DFT results

Compound  Space group  Method  Lowest photon energy hν with α ≥ 10 μm⁻¹ [eV]  Reflectivity at 589 nm [%]  Real part of the complex refractive index at 589 nm  Extinction coefficient κ (λ = 589 nm)  Real part of the complex refractive index at 193 nm  Extinction coefficient κ (λ = 193 nm)
ordered Sn₀.₂₅Si₀.₇₅STe  P1, No. 1  rev-vdW-DF2  1.947  31.05  3.381  0.648  1.875  1.808